When ZrTiWSi6 (P2) (+0.75% biaxial strain in the (001) plane) is calculated with LAK, the theoretical band gap is 0.00 eV.

When AlGa₂NAs₂ (Imm2, orthorhombic) is calculated with SCAN, the theoretical band gap is 0.00 eV.